Calculated properties

Ge4SeS3 (space group P-1, no. 2), B atom occupying a S lattice site, alloy with ordered site occupancy, 2i crystallographic site with 3 adjacent germanium atoms, 2.43 Å away on average | r2SCAN+rVV10 (remark: this charge state isn't settled) | B–Ge nearest-neighbour bond length for charge -3 2.09 Å | displacement of B from the lattice site in charge state -3 0.19 Å